With r²SCAN+SOC, we obtain for Cu4GeLa2P2Sb in I212121 (remark: doubtful: it includes the strain energy of another functional's geometry) a formation energy of -0.71 eV per atom.
With AM05+SOC, we obtain for Pb2MgCdSn2Se6 in C2 (remark: doubtful: it includes the strain energy of another functional's geometry) a formation energy of -0.54 eV per atom.
With MACE-MPA-0 (machine-learned potential), we obtain for As5Ba2Bi in Cm a formation energy of -0.60 eV per atom.
Calculations on In2AlP3 in Cm with DFT-r2SCAN yield a formation energy of -0.48 eV per atom.
With r²SCAN+D3(BJ), we obtain for ZrPtSi in P-62m (remark: doubtful: it includes the strain energy of another functional's geometry) a formation energy of -1.21 eV per atom.
Calculations on In3Ga2P5 in C2 with DFT (LDA) (remark: doubtful: it includes the strain energy of another functional's geometry) yield a formation energy of -0.29 eV per atom.
Calculations on Al5Sc6Zn in Cmmm with DFT (LDA) (remark: doubtful: it includes the strain energy of another functional's geometry) yield a formation energy of -0.49 eV per atom.
Calculations on AsCaMg2P in Cmmm with GAM yield a formation energy of -0.20 eV per atom.